Computed values

Crystal & Symmetry & Case & Functional & Remark & Result & experiment \\
\hline
CaCu5 & P6/mmm & neutral missing Ca atom, 36-atom simulation cell, Cu-rich chemical potentials & DFT-PBE & doubtful: it includes the strain energy of another functional's geometry & formation energy 1.44 eV & - \\
Cd2SeTe & P3m1 & Sb atom occupying a Te lattice site, 1 out of 9 & DFT-PBEsol & - & substitution energy 1.51 eV & - \\
MgO & F-43m & - & MS2 & doubtful: it includes the strain energy of another functional's geometry & formation energy -2.75 eV/atom & MgO (periclase, Fm-3m): formation enthalpy = -601.24 kJ/mol (298.15 K) \\
CoNiSi2 & Pmm2 & (110) surface plane, 6.5 Å slab & DFT-PBEsol & - & density of states within about 0.2 eV of the Fermi level 0.628 states/eV per atom; largest spin moment on one atom 0.000 μB & - \\
Al3Zn & Pm-3m & (111) surface plane, 13.9 Å slab & DFT-PBE & - & work function 4.09 eV & - \\
MnP-type CrP & - & - & DFT-PBEsol & - & density of states within about 0.2 eV of the Fermi level 0.816 states/eV per atom & - \\
wurtzite MgTe & - & I atom occupying a Te lattice site, doped at 1 in 18, biaxially strained by -0.5% in the (0001) plane & DFT-PBE & - & substitution energy 1.54 eV & - \\
Fe2P-type BaCl2 & - & - & DFT-PBEsol & - & calculated band gap 4.40 eV & - \\
TiSiO4 & P21 & - & MACE-MPA-0 (machine-learned potential) & - & formation energy -3.04 eV/atom & - \\
MgGe2O5 & P-1 & - & DFT-PBEsol & - & volume 10.2 Å³/atom & - \\
LaYCo4Au4As4 & Pm & - & DFT-PBEsol & - & mean distance from Y to its 14 nearest neighbours 3.040 Å; mean distance from La to its 14 nearest neighbours 3.183 Å & - \\
MgCdGe2As4 & I-4 & - & DFT-PBE & - & density 4.661 g/cm³; mean distance to the nearest neighbour 2.523 Å; lattice constant a 6.034 Å; lattice constant c 11.38 Å; mean distance from Cd to its 4 nearest neighbours 2.679 Å; mean distance from Mg to its 4 nearest neighbours 2.634 Å & - \\
GeSSe & P3m1 & 2D sheet, 3-layer slab & DFT (LDA) & - & calculated band gap 0.00 eV & - \\
Ti3CN2 & P-3m1 & O atom occupying a N lattice site, 1 out of 8 & DFT (LDA) & doubtful: it includes the strain energy of another functional's geometry & substitution energy -1.76 eV & - \\
MnFe2CoNi2 & P2/m & (001) surface plane, 6.1 Å slab & WC & - & calculated band gap 0.00 eV & - \\
InAl2P3 & I-4m2 & (100) surface plane, 4.0 Å slab & HSE06@PBE & - & electron affinity 3.47 eV & - \\